Calculated properties

When fluorine replacing tellurium (F_Te) in cesium silver telluride CsAg5Te3 (P4_2/mnm) (Wyckoff 4f, x = 0.4, y = 0.4, z = 0, most favourable chemical potentials for this defect) is calculated with r²SCAN+rVV10 with HSE06 band edges (remark: further charges may be stable), the formation energy with Fermi level in mid gap is 1.66 eV.
When selenium replacing iodine (Se_I) in SiS2-type BeI2 (reservoirs: phases into which the host would decompose) is calculated with r²SCAN+rVV10 with HSE06 band edges, the formation energy with Fermi level at valence band top (charge +1) is 1.59 eV, the formation energy with Fermi level at valence band top (charge 0) is 2.08 eV and the formation energy with Fermi level at valence band top (charge -1) is 3.80 eV.
We ran r²SCAN+rVV10 on the (30-2) facet of PbTl2GeS4 (P2_1/c) (TlPbGeS3-terminated, with TlS beneath) and found that its calculated gap at face is 1.97 eV.
We ran DFT-r2SCAN on the (100) facet of zirconium tungsten oxide ZrW4O12 (I4/mmm) (terminated by 2 O, with W4O4 beneath and, on the other side, ZrO4-terminated, with 2 O beneath) and found that its mean surface energy is 1.04 J/m² and its mean tensile surface stress averaged over directions is 0.4 N/m.